Computed values

MgZnGeO4 [Imma] / r2SCAN / Zn 3d orbital occupancy per atom 9.9 / Zn 3d-band center vs. VBM (occupied states) -4.27 eV / Ge 4s orbital occupancy per atom 0.5 / Ge 4s-band center vs. VBM (occupied states) -7.66 eV / Ge 4p orbital occupancy per atom 1.0 / Ge 4p-band center vs. VBM (occupied states) -4.51 eV